[PET-OMAD-S (machine-learned potential)] HgCd2S2Se in Imm2: polycrystalline shear modulus in the Voigt-Reuss-Hill approximation = 15.27 GPa, aggregate Young's modulus Y (VRH) = 42.01 GPa, Poisson's ratio (Voigt–Reuss–Hill average) = 0.376, longitudinal sound speed in the polycrystalline material = 3.562 km/s, transverse wave speed cT in a polycrystalline solid = 1.589 km/s, Debye temperature ΘD from the average sound velocity = 180.1 K
[HSE06] Na2AcBiSe4 in P2/m: calculated band gap = 2.0 eV
[LDA] YPdIn in P-62m: density of states within about 0.4 eV of the Fermi energy = 0.600 states/eV per atom
[PET-OMAD-S (machine-learned potential)] W2Mo4RuRh in Pmmm: bulk modulus B0 = 275 GPa